Calculated properties

Formula, Symmetry, Theory, Average volume per atom [A^3/atom]
ScZrGa4, F-43m, MACE-MPA-0 (machine-learned potential), 17.4
Pt8Ta, I4/mmm, r2SCAN meta-GGA, 15.4